{"compound": "TaNbO5", "space_group": "Pm", "system": "N substituting for O (site 5 of 5), 1 in 20", "method": "MACE-MPA-0 (machine-learned potential)", "remark": "doubtful", "energy of substitution [eV]": 4.2}
{"compound": "(100) rhombohedral C5Ta2Zr3 surface", "space_group": "R-3m", "system": "11.2 Å thick film", "method": "r2SCAN", "D(E) averaged from about 0.2 eV below to about 0.2 eV above EF [states/eV per atom]": 0.419}
{"compound": "(010) orthorhombic CoFeNi surface", "space_group": "Imm2", "system": "3.5 Å thick film", "method": "PBE", "computed E_gap [eV]": 0.0}
{"compound": "GaInSb2", "space_group": "P3m1", "system": "(11-20) surface, 4.5 Å film", "method": "SevenNet-l3i5 (machine-learned potential)", "surface energy γ [J m⁻²]": 0.3}